DFT results

| Formula | Space group | System | Functional | Remark | Result |
|---|---|---|---|---|---|
| zinc-blende ZnS | - | P_i defect, growth conditions chosen to minimise the dopant's formation energy, P chemical potential 0 eV referenced to the element | r²SCAN with HSE06 band edges | a lower state may be missing; not checked against measurements | charge-state +2 formation energy (E_F at the VB maximum) 1.85 eV; charge-state +1 formation energy (E_F at the VB maximum) 2.46 eV; charge-state 0 formation energy (E_F at the VB maximum) 3.85 eV; charge-state -1 formation energy (E_F at the VB maximum) 5.96 eV; charge-state -2 formation energy (E_F at the VB maximum) 10.03 eV; defect formation energy with E_F halfway between the VBM and CBM 3.85 eV |
| ruthenium metal (Ru) | P6_3/mmc | Cu_Ru + H_i defect complex, 96-site supercell, pair separation 4.27 Å, 1 common host neighbor, H coordinated by 6 Ru | r2SCAN | - | relaxation volume change ΔV_rel on pairing -0.1 Å³; maximum host-atom displacement 0.04 Å; Cu Bader charge 0.06 e; minimum Cu-Ru distance 2.64 Å; off-center displacement of Cu 0.01 Å; H Bader charge -0.20 e |
| clean β-Ga2O3(010) surface | - | C atom (bonded to H and 2 C; one of 4 alike) of intact adsorbed HfCp(NMe2)3, adsorption density 0.73 nm⁻² | r²SCAN on r²SCAN+rVV10 geometries | the surface is metastable, as it has a lower form; partly dissociated, with a bond stretched by over 18%; a bond of the surface opens | ground-state QTAIM charge of C -0.01 e; Q_Bader of C (final state, incl. core-hole charge) -1.24 e; number of electrons gained by the adsorbate on core-hole formation from Bader analysis, which overestimates the charge transfer 0.21; highest minus lowest initial-state C 1s core-level shift (CLS) among like atoms 0.23 eV |
| decomposition of adsorbed CHC(CH)O to adsorbed CHCO and adsorbed CH on Al/Ru-terminated RuAl(110) | - | - | harmonic transition-state theory on r²SCAN+rVV10//rev-vdW-DF2 | the same calculation in rev-vdW-DF2 missed its lab check on barriers; the slab's lower magnetic state isn't used | log10 of the forward rate coefficient in s⁻¹ at 200 °C 8.9; log10 of the forward rate coefficient in s⁻¹ at 300 °C 9.7; log10 of the forward rate coefficient in s⁻¹ at 400 °C 10.3; log10(k_rev/s⁻¹) at 300 °C, per site at unit coverages 2.6 |
| the gas-phase protolysis IrCl3 + (CH3)3CNH2 → Ir((CH3)3CNH)Cl2 + HCl | - | - | ωB97X-D3(BJ) | - | Δ‡S at 298 K and 1 bar (singlet PES, referenced to separated reactants) -198.9 J/(mol K); ΔE_ZPE (singlet TS minus separated reactants) -4.3 kJ/mol |
| silicon (Si) | - | O_i–F_i pair, μ_tot(q = 0) = 1 μB, μ_tot(q = -1) = 0 μB, q = -1 in a metastable atomic configuration | HSE06 | one charge is never the lowest (negative U); one charge would lose its carrier to a band; such energies were too low in their lab check | E_opt (vertical), electron photoionization to the conduction band from charge -1 0.12 eV; E_em^vert (h⁺ capture, initial q = -1) 1.02 eV |
| amorphous In-Ga oxide (In:Ga = 1:2) | - | O atom (of a hydroxyl; neighbours Ga at 1.97 Å (which has 4 O), In at 2.21 Å (6 O), In at 2.42 Å (6 O); H at 0.995 Å; 1.0 Å from the defect) at interstitial H (charge +1; as a hydroxyl; nearest metals Ga at 2.3 Å, In at 2.6 Å, In at 2.6 Å, Ga at 2.7 Å and Ga at 2.7 Å) | HSE06 on r²SCAN geometries | such values missed their lab check; a learned potential made the glass | nuclear quadrupole coupling constant C_Q of ¹⁷O -3.70 MHz; EFG asymmetry parameter η 0.61 |
| aqueous wet-etch step in which two HF together break the Ti-O bond of the TiO2 model Ti(OH)3-OTi(OH)3 | - | 3 more waters included explicitly, 1 mol dm⁻³ etchant with its components already associated, metal first takes up the new ligand | ωB97M-V/C-PCM//B3LYP-D4 | this method missed its lab check; the metal has fewer neighbors than in many solids, so may react far more easily than its film; the metal may hold too few waters; ωB97M-V's barriers on metals are below measured ones; forms with a further bridge, which can be much lower, were left out | log10 of the pseudo-first-order Eyring rate constant per bond in s⁻¹ at 25 °C and 1 mol/L preassociated etchant 2.4 |